Task: estimate the HSE result for Sn3WP6O24 [R3, No. 146].
Answer: calculated band-gap energy 4.22 eV

Q: What does r²SCAN+rVV10 give for Cu2BiRbCl6 [R-3, No. 148]?
A: The calculated band-gap energy is 2.31 eV.

Q: What does HSE give for UCs2Te3 [C2/m, No. 12]?
A: The calculated band-gap energy is 1.80 eV.

Q: What does HSE give for In2RaO4 [P2_1/m, No. 11]?
A: The calculated band-gap energy is 3.38 eV.